Calculated properties

According to r²SCAN, B2 IrY (110) (top layer IrY, then IrY) has a surface energy of 1.5 J/m2.

According to r²SCAN with HSE06 band edges, a nitrogen-on-indium antisite in ordered In0.5Al0.5N (space group I-42d) has a transition level above valence band (+1/0) of 1.54 eV, a transition level below conduction band (+1/0) of 0.99 eV, a transition level above valence band (0/-1) of 2.24 eV and a transition level below conduction band (0/-1) of 0.30 eV.